DFT results

α-MoO<sub>3</sub> (010), clean surface, ligand transfer O* + BBr3 → O-BBr2* + Br*, which hands Br to a top Mo atom (originally bonded to 6 O), 1.29 nm² cell | r²SCAN+rVV10 (remark: the slab may be too thin) | bond distance of the new Br–Mo bond in the final state 2.52 Å | bond distance of the new B–O bond in the final state 1.35 Å